crystal	symmetry	method	result
monoclinic La2Sc3Ge4	P21/c	r2SCAN meta-GGA	La 5d contribution to N(EF) in states per eV per La atom 0.72; La 4f contribution to N(EF) in states per eV per La atom 0.083; Sc 3d contribution to N(EF) in states per eV per Sc atom 0.82; Ge 4s contribution to N(EF) in states per eV per Ge atom 0.016; Ge 4p contribution to N(EF) in states per eV per Ge atom 0.27
tetragonal LaHfIn6	P4/mmm	r2SCAN meta-GGA	La 5d contribution to N(EF) in states per eV per La atom 0.39; La 4f contribution to N(EF) in states per eV per La atom 0.14; Hf 5d contribution to N(EF) in states per eV per Hf atom 0.72; In 5s contribution to N(EF) in states per eV per In atom 0.083; In 5p contribution to N(EF) in states per eV per In atom 0.21